Computed values

- Ag at the Σ7 (111) twist grain boundary in fcc Cu, sitting substitutionally on Cu positions, solute excess counted as 2.58 solute atoms per nm²: r2SCAN meta-GGA (remark: the solute changed the boundary's structure) minimum Ag-Cu distance 2.43 Å, QTAIM (Bader) atomic charge of the Ag solute -0.12 e, change in grain boundary normal expansion with respect to the clean boundary 0.08 Å